Computed values

Formula; Symmetry; System; Method; ΔE_f [eV]
tetragonal ScPd2Ag; P4/mmm; neutral V(Sc), 32-atom cell, μ_i = μ_i(pure element); DFT (PBEsol); 2.84